Calculated properties

Formula, Space group, Case, Functional, Energy relative to the R-3m order with 25% unlike pairs [meV/atom]
Pb2STe, R-3m, "R3m ordering, 50% unlike pairs", HSE06, -0.638